Calculated properties

With WC, we obtain for Li₂ZnSi [P3̄m1] a N(E) within ~0.4 eV of EF of 0.077 states/eV per atom.

Calculations on In substituting for Al (InAl) (site 5 of 7) in CuAl₃ [P3̄m1] (dopant: In, 8.33%) with DFT-LDA yield a N(E) within ~0.4 eV of EF of 0.356 states/eV per atom.